First-principles data

When the reaction [C4H7O]* + Mo(NtBu)2(NMe2)2 → NMe2* + [C4H7O]Mo(NtBu)2(NMe2)* (Mo(NtBu)2(NMe2)2 = bis(tert-butylimido)bis(dimethylamido)molybdenum) at a full inhibitor layer of butanal (bound by butanal → C4H7O* + ½ H2; 5.9 per nm²) on pristine Mo(110) (1.54 nm² of surface per supercell) is calculated with rev-vdW-DF2//r2SCAN+rVV10 (remark: not checked against measurements; a structure isn't fully relaxed; from a constrained structure, not a true saddle), the apparent barrier (transition state vs. separated reactants) is 5.77 eV and the ΔE‡ (from the adsorbed state) is 6.38 eV.

We ran r2SCAN ΔSCF on r2SCAN+rVV10 geometries on a Cl atom (in BCl2; bonded to B, and to Ru of the surface; one of 2 alike) of reacted BCl3 (split into BCl2 (on Ru) and Cl (on Ru)) on bare Ru(0001) surface (coverage 0.99 × 10¹⁴ cm⁻²) (remark: its lab check passed, but had no case like this; other products may be lower) and found that its binding energy of the Cl 2p3/2 photoemission line (zero at the Fermi level, calibrated using one measured line) is 199.12 eV.

We ran DFT (r2SCAN) on an O atom (bonded to 2 Ga and 2 Zn; 3.87 Å from the defect) at an O vacancy holding one H (charge +1; as H on metal; the missing O was bonded to 3 Ga; nearest metals Ga at 1.8 Å, Ga at 2.0 Å, Ga at 2.3 Å, Zn at 3.2 Å and Ga at 3.3 Å) in gallium zinc oxide (amorphous, 2 Ga per 1 Zn) (remark: such values missed their lab check; a learned potential made the glass; the sign means little, as η is near 1) and found that its NQCC C_Q for ¹⁷O is -2.33 MHz and its ηQ is 0.93.

When Ag₂SrGe₂ (space group I4/mmm) (monocrystalline with (110) top facet, current flow along [1-11], zero surface specularity) is calculated with r2SCAN + a Boltzmann size-effect model (remark: not checked against measurements; its bulk resistivity comes from a calculation that missed its lab check), the electrical resistivity as a 5 nm thin film at 295 K is 23.9 μΩ-cm, the electrical resistivity as a 10 nm thin film at 295 K is 17.5 μΩ-cm and the electrical resistivity as a 20 nm thin film at 295 K is 14.1 μΩ-cm.

We ran LAK on r2SCAN geometries on an O atom (neighbours Ga at 1.87 Å (which has 4 O), In at 2.11 Å (3 O), In at 2.17 Å (5 O); 3.24 Å from the defect) at an O vacancy (charge +1; the missing O was bonded to 1 In and 2 Ga; nearest metals In at 1.6 Å, Ga at 2.6 Å, Ga at 3.1 Å, Zn at 3.3 Å and Ga at 3.4 Å) in amorphous mixed oxide of indium, gallium and zinc in the atomic proportions 1:4:1 (remark: a learned potential made the glass; this form is never the stable one in HSE06) and found that its s-orbital spin population in the atom's PAW sphere is 0.006 electrons and its p contribution to the atom's net spin in its projector augmented-wave (PAW) sphere is 0.042 electrons.

When N on O's site next to interstitial F in bixbyite In2O3 (space group Ia-3) (charge -1, spin 1/2, about C1 symmetry, nucleus: In with 5 O at 2.11 to 2.24 Å and 1 N at 2.19 Å, 2.19 Å from the atom with the most spin) is calculated with hybrid DFT (HSE06) (remark: a lower, rearranged state exists), the indium-115 quadrupole coupling constant eQV_zz/h is 208 MHz, the quadrupolar asymmetry parameter ηQ is 0.21, the net spin within the atom's Voronoi cell is -0.003 electrons, the s-orbital spin population in the atom's PAW sphere is -0.006 electrons, the l = 1 component of the spin population in the atom's PAW sphere is -0.005 electrons and the d contribution to the site's PAW-sphere spin magnetisation is 0.002 electrons.

When the Rh(C₂H₄)Cl₂/Rh(111) adsorption system is calculated with r2SCAN+rVV10//rev-vdW-DF2 (remark: the same calculation in rev-vdW-DF2 missed its lab check; the slab's lower magnetic state isn't used), the E_f (vs. Rh(s), CH₄(g), HCl(g), H₂(g)) is -0.38 eV.

When the oxidative attack of H₂O₂ on the Si–Si bond of Si(SiH₃)F₂–SiH₃ (a cluster representing silicon) in water (with 3 extra water molecules treated explicitly, 1 mol L⁻¹ etchant, oxidation via a multistep mechanism) is calculated with ωB97M-V/C-PCM//B3LYP-D4 (remark: this method missed its lab check; the change with temperature is unreliable), the lg(k/s⁻¹) per bond from Eyring theory at 80 °C and c(etchant) = 1 mol/L is 0.1.

When the elementary step Ta(NH₂)Br₃* → Ta(HBr)(NH)Br₂* on the N termination of ε-TaN(10-11) is calculated with rev-vdW-DF2 (remark: this method missed its lab check; only an estimate, as no saddle converged), the activation energy from the adsorbed reactant is 1.81 eV.

When polar orthorhombic (Pca21) ZrO2 with Al on 12.5% of the cation sites, Ti on 6.25% of the cation sites and compensating vacancies on 3.12% of the O sites (stress-free, one quasi-random Zr26Al4Ti2O62 cell, lowest unconstrained path found for polarization reversal in 32 formula units) is calculated with DFT (r2SCAN) (remark: not checked against measurements), the ferroelectric switching energy barrier is 8.5 meV per formula unit.

When Hf on Sn's site in rutile SnO2 (space group P42/mnm) (neutral, 1e20 defects/cm³, averaged over directions) is calculated with r2SCAN + T-matrix and Boltzmann transport (remark: this method missed its lab check), the κL at 200 K is 59.2 W m-1 K-1, the κL at 400 K is 28.4 W m-1 K-1 and the κL at 600 K is 18.7 W m-1 K-1.

We ran DFT (r2SCAN) on an O atom (bonded to 3 In and 1 Zn; 3.08 Å from the defect) at an O vacancy (charge 0; the missing O was bonded to 4 In; nearest metals In at 1.6 Å, In at 2.0 Å, In at 2.2 Å, In at 2.6 Å and Ga at 3.7 Å) in amorphous In-Ga-Zn oxide (In:Ga:Zn = 4:1:1) (remark: not checked against measurements; a learned potential made the glass; it may ionize in a larger cell; with the core hole its sign may differ) and found that its ΔEB(O 1s, initial state) with respect to the pristine-film O average is 0.11 eV and its initial-state ΔBE(O 1s) vs. the same atom without the defect is 0.17 eV.

When substitutional Al on the Ru sublattice paired with a single Ru vacancy in Al₃Ru₂ (space group I4/mmm) is calculated with DFT (r2SCAN) (remark: not checked against measurements; uses lower magnetic states in which it wasn't relaxed), the saddle-point volume minus initial-state volume for a basal-plane jump is -0.2 Å^3, the Vineyard prefactor of the jump rate, basal-plane hop is 7.8 THz and the magnitude of the imaginary frequency at the saddle point for basal-plane migration is 3.1 THz.

We ran HSE06 ΔSCF on r2SCAN+rVV10 geometries on a C atom (in C12H14Hf; bonded to H, 2 C and Hf; one of 8 alike) of the adsorbed product of the step O-H* + O-Hf(MeCp)2(OMe)* → (O)2Hf(MeCp)2* + MeOH (earlier: Hf(MeCp)2Me(OMe) binds at O-H and loses Me as CH4) on hydroxyl-covered monoclinic HfO₂(-111) with OH densities of 2.3 nm⁻² (terminal) and 2.3 nm⁻² (bridging) (coverage 0.76 × 10¹⁴ cm⁻²) (remark: not checked against measurements; the product may have lower forms) and found that its core-level C 1s binding-energy shift (relative to C bonded to H, 2 C and Hf in gaseous Hf(MeCp)2Me(OMe), 1.42, 1.42 and 2.50 Å from its heavy neighbours) is -0.07 eV.

When the reaction BuPO3H2 → PC4H11O3(H)* (in which the surface's O-H bond parts, with what it took from the surface in brackets; BuPO3H2 = butylphosphonic acid) on amorphous WO₃ with 4.1 OH/nm² (model of the native oxide on W) (1.46 nm² of surface per supercell) is calculated with r2SCAN+rVV10 (remark: not checked against measurements; one patch of a glass that a learned potential made), the reaction energy to the adsorbed products, relative to the separated reactants is -1.71 eV.

When a B-on-Si substitution (B_Si) in MnP-type NiSi (space group Pnma) is calculated with RPBE (remark: not checked against measurements), the relaxation volume ΔV_rel is -6.8 Å^3, the formation energy sensitivity to equibiaxial tensile strain in the (001) plane, ∂E_form/∂ε is 126 meV/% and the formation energy change per unit tensile strain under [100] uniaxial stress is -4 meV/%.

When Cd-doped polar orthorhombic HfO₂ (Pca2₁) with Cd on 3.12% of cation sites and charge-compensating vacancies on 1.56% of O sites (fully relaxed, single Hf₃₁CdO₆₃ SQS) is calculated with r2SCAN+rVV10 (remark: not checked against measurements), the direction-averaged optical permittivity is 4.71.

We ran r2SCAN-D4//ωB97X-D3(BJ) on the gas-phase ion-pair formation e⁻ + GeCl3(NEtMe) → GeCl3⁻ + NEtMe⁺ (rearranged) + e⁻ (remark: not checked against measurements) and found that its 0 K thermochemical threshold energy is 4.38 eV.

When a single adatom of Co on Ta(110) with one quarter of its top-layer sites taken by Sn is calculated with transition-state theory on r2SCAN+rVV10 (remark: not checked against measurements; functionals disagree on its spin; the added element's arrangement is assumed; the prefactor is assumed, and may be tenfold off), the adatom-surface atom exchange rate per path at 25 °C is 0.25 s⁻¹, the adatom-surface atom exchange rate per path at 100 °C is 110 s⁻¹, the adatom-surface atom exchange rate per path at 250 °C is 110000 s⁻¹ and the adatom-surface atom exchange rate per path at 400 °C is 4.8e+06 s⁻¹.

We ran HSE06 (relaxed in HSE06) on one excess H2O in molecular or dissociated (2 OH) form in a-InGaZnO (In/Ga/Zn = 2/1/1) (at a site beside a void where it rests at charge 0 as two hydroxyls, with O bonded to In at 2.15 Å, In at 2.18 Å, In at 2.45 Å, and O bonded to Zn at 1.95 Å, In at 2.11 Å) (remark: a learned potential made the glass; not checked against measurements, and a related check on crystals missed; one site in one model) and found that its E_2OH − E_molecule is -0.33 eV.

When the gas-phase reaction Zn(tBu)2 → ZnH(tBu) + Me2C=CH2 is calculated with transition-state theory on CCSD(T)//PBE0-D3(BJ) (remark: not checked against measurements), the log10(k∞/s⁻¹) at 200 °C is -7.3, the log10(k∞/s⁻¹) at 300 °C is -3.6 and the log10(k∞/s⁻¹) at 400 °C is -0.9.

We ran HSE06 on r2SCAN geometries on an In atom (bonded to 6 O; 2.30 Å from the defect) at an O vacancy holding one H (charge +1; as H on metal; the missing O was bonded to 3 In and 1 Zn; nearest metals In at 2.0 Å, In at 2.3 Å, In at 2.5 Å, Zn at 2.6 Å and Zn at 2.6 Å) in indium zinc oxide (amorphous, 1 In per 1 Zn) (remark: such values missed their lab check, which had only other elements; a learned potential made the glass; the sign means little, as η is near 1) and found that its quadrupole coupling constant C_Q of ¹¹⁵In is 159 MHz.

We ran HSE06 on r2SCAN geometries on an In atom (bonded to 5 O; 2.90 Å from the defect) at interstitial H (charge -1; as a hydroxyl; nearest metals Zn at 2.4 Å, In at 2.6 Å, In at 2.7 Å, In at 2.7 Å and In at 2.8 Å) in amorphous mixed oxide of indium, gallium and zinc in the atomic proportions 5:1:3 (remark: such values missed their lab check, which had only other elements; a learned potential made the glass; it may ionize in a larger cell; metals trap two of the electrons, and in HSE06 such forms are almost never as stable as charge +1) and found that its quadrupole coupling constant C_Q of ¹¹⁵In is -211 MHz.

We ran r2SCAN+rVV10 on an In₂S₃ monolayer (α-In₂Se₃ prototype) (at +2% biaxial strain, in a form that is polar, but stacked as AbBaC, on the polar form's lattice) (remark: not checked against measurements) and found that its total energy minus that of the polar structure is 3.60 meV per 5-atom cell.